Calculated properties

| crystal | symmetry | method | result | measured |
|---|---|---|---|---|
| UPt3 | I4/mmm | r2SCAN meta-GGA | ρ 19.08 g/cm³; energy above the convex hull of competing phases 78 meV atom⁻¹; cohesive energy E_c 6.43 eV atom⁻¹; density of states at the Fermi level 0.69 per eV per atom | UPt3 (hexagonal, P63/mmc): density 19.4 g/cm³ |
| CaYNi4 | F-43m, cubic | r2SCAN meta-GGA | ρ 6.71 g/cm³; cohesive energy E_c 4.38 eV atom⁻¹; density of states at the Fermi level 0.959 per eV per atom | - |
| CsMgP | P4/nmm, tetragonal | r2SCAN+rVV10 | ρ 3.67 g/cm³; cohesive energy E_c 2.86 eV atom⁻¹ | - |
| Ba2LaTaO6 | C2/m, monoclinic | r2SCAN meta-GGA | ρ 7.08 g/cm³; energy above the convex hull of competing phases -31 meV atom⁻¹; cohesive energy E_c 6.68 eV atom⁻¹ | - |